Si(100)-(2×1), with one F on each dimer atom, one impact of a neutral 5 eV H atom, incident along the normal, on a line that passes 1.31 Å from Si 2.5 Å below the top and 0.63 Å from Si 3.9 Å below the top, slab at 0 K | r2SCAN molecular dynamics (remark: not checked against measurements; one trajectory, not a mean) | KE of reflected H: 4.03 eV | kinetic energy of reflected hydrogen normalised to its impact energy (E/E_0): 80.6 % | off-normal exit angle of the reflected H projectile: 7 deg | scattering angle of reflected H relative to the incident direction: 173 deg